[HSE06-D3(BJ) on r2SCAN+rVV10 geometries] a bilayer of WSSe (Se-W-S from the bottom) on WSSe (S-W-Se from the bottom) midway between AbA BcB and AbA CaC stacking, under a vertical pressure of 1 GPa, sites lettered from the bottom, anions in capitals (remark: not checked against measurements; sensitive to the layer spacing, which this method didn't relax): ΔH relative to AbA BcB = 31.95 meV per unit cell
[rev-vdW-DF2] pristine (101̄0) face of AlN, ordered monolayer of the thiol C6HF5S (R-SH → RS* + H*, R = pentafluorophenyl, H* on a surface anion), 4.32 molecules per nm², 2 per cell (remark: not checked against measurements): energy change per molecule on reaction of the gas with the uncoated surface (negative if energy is released) = -3.11 eV, ΔE_rxn per unit area (vs uncoated surface + gas, negative if exothermic) = -13.5 eV/nm²